Simulation summary

| formula | symmetry | case | method | holes' deformation potential [eV] |
|---|---|---|---|---|
| CuCaAs | P6₃/mmc, no. 194 | - | strained cells' levels (r²SCAN, without spin-orbit coupling) | 3.1 |
| K2Mg3SiP4 | C222 | - | strained cells' levels (r²SCAN, without spin-orbit coupling) | 2.0 |
| In₂TeSe₂ | I4₁md, no. 109 | - | strained cells' levels (r²SCAN, without spin-orbit coupling) | 1.0 |
| KLuZnTe3 | Cmcm | - | strained cells' levels (r²SCAN, without spin-orbit coupling) | 2.2 |
| PbGeO₃ | R3̄, no. 148 | - | strained cells' levels (r²SCAN, without spin-orbit coupling) | 1.0 |
| AlCuTe₂ | I4̄2d, no. 122 | - | strained cells' levels (r²SCAN, without spin-orbit coupling) | 1.3 |
| half-Heusler RhScTe | - | - | strained cells' levels (r²SCAN, without spin-orbit coupling) | 1.6 |
| Cu₂SiS₃ | Cmc2₁, no. 36 | - | strained cells' levels (r²SCAN, without spin-orbit coupling) | 1.8 |
| Mg5SeS4 | I4/mmm | - | strained cells' levels (r²SCAN, without spin-orbit coupling) | 3.0 |
| Sn₂P₂S₆ | P2₁/c, no. 14 | - | strained cells' levels (r²SCAN, without spin-orbit coupling) | 2.5 |
| wurtzite MgTe | P6₃mc, no. 186 | - | strained cells' levels (r²SCAN, without spin-orbit coupling) | 2.1 |
| ordered ZnSe₀.₇₅S₀.₂₅ | I4̄2m, no. 121 | temperature: 600, bands: hse06, carriers: holes, doping: 19 | strained cells' levels (r²SCAN, without spin-orbit coupling) | 2.2 |
| CdBe2Te3 | Cc | - | strained cells' levels (r²SCAN, without spin-orbit coupling) | 2.0 |
| LiKTe | P4/nmm, no. 129 | - | strained cells' levels (r²SCAN, without spin-orbit coupling) | 1.8 |
| Ag₃K₂RbAs₂ | R3̄m, no. 166 | temperature: 600, bands: hse06, carriers: holes, doping: 19 | strained cells' levels (r²SCAN, without spin-orbit coupling) | 1.5 |
| Bi₂Sr₄O | I4mm, no. 107 | - | strained cells' levels (r²SCAN, without spin-orbit coupling) | 2.7 |
| InZn₂AgS₄ | I4̄2m, no. 121 | - | strained cells' levels (r²SCAN, without spin-orbit coupling) | 2.1 |
| Zn₂CaO₃ | Cmc2₁, no. 36 | - | strained cells' levels (r²SCAN, without spin-orbit coupling) | 0.6 |
| ordered Mg₀.₇₅Hg₀.₂₅Se | P4̄3m, no. 215 | - | strained cells' levels (r²SCAN, without spin-orbit coupling) | 1.1 |
| La₂N₂S | C2/c, no. 15 | - | strained cells' levels (r²SCAN, without spin-orbit coupling) | 2.4 |
| CdI2-type HfS₂ | - | - | strained cells' levels (r²SCAN, without spin-orbit coupling) | 2.7 |
| In₂Bi₄Se₉ | P3̄c1, no. 165 | - | strained cells' levels (r²SCAN, without spin-orbit coupling) | 2.2 |
| Sn₂P₂Se₆ | P2₁/c, no. 14 | - | strained cells' levels (r²SCAN, without spin-orbit coupling) | 2.2 |
| HgMg₂Te₃ | Imm2, no. 44 | temperature: 600, bands: hse06, carriers: holes, doping: 19 | strained cells' levels (r²SCAN, without spin-orbit coupling) | 2.0 |
| KAlTe2 | I4/mcm | - | strained cells' levels (r²SCAN, without spin-orbit coupling) | 1.0 |
| ordered Hg₀.₅Cd₀.₅S | Pna2₁, no. 33 | - | strained cells' levels (r²SCAN, without spin-orbit coupling) | 2.3 |
| Zn₂CdO₃ | Cc, no. 9 | - | strained cells' levels (r²SCAN, without spin-orbit coupling) | 2.1 |
| Sr2PBr | R-3m | - | strained cells' levels (r²SCAN, without spin-orbit coupling) | 1.7 |
| Sn₂Cd₂AsP₃ | C2, no. 5 | - | strained cells' levels (r²SCAN, without spin-orbit coupling) | 1.4 |
| Sn₂Ni₂NbY | R3m, no. 160 | - | strained cells' levels (r²SCAN, without spin-orbit coupling) | 2.4 |
| GaCd₂CuTe₄ | I4̄, no. 82 | temperature: 300, bands: hse06, carriers: holes, doping: 19 | strained cells' levels (r²SCAN, without spin-orbit coupling) | 1.9 |
| CdCaSeS | P3m1, no. 156 | - | strained cells' levels (r²SCAN, without spin-orbit coupling) | 0.8 |